At the transition-state theory on r2SCAN on r2SCAN+rVV10 geometries level, one Ne atom in amorphous GeS2 (remark: not checked against measurements; a learned potential made the glass; uncertain by an order of magnitude or more; a real film may be far more permeable; in some cells the top is approximate, as no saddle converged, or the barrier is only a lower bound for its path) shows a dilute-gas permeability at 25 °C (log10 of the value in mol/(m s Pa), median of 5 cells) of -18.5, a dilute-gas permeability at 200 °C (log10 of the value in mol/(m s Pa), median of 5 cells) of -16.5 and a dilute-gas permeability at 400 °C (log10 of the value in mol/(m s Pa), median of 5 cells) of -15.5.
According to transition-state theory on r2SCAN+rVV10, one Kr atom in amorphous Ga2O3 (at one cell's bottleneck, in a ring of 6 Ga and 6 O atoms, centred 1.96 Å from the nearest atom of the undisturbed glass, closest contact Kr to O 2.52 Å) (remark: not checked against measurements; a learned potential made the glass; bonds of the glass change; the barrier is only a lower bound for its path; a lower path may be missing; uncertain by an order of magnitude or more; a real film may be far more permeable) has a log10 P at 25 °C for that cell (dilute-gas permeability P in mol/(m·s·Pa)) of -94.2, a log10 P at 200 °C for that cell (dilute-gas permeability P in mol/(m·s·Pa)) of -64.8 and a log10 P at 400 °C for that cell (dilute-gas permeability P in mol/(m·s·Pa)) of -49.8.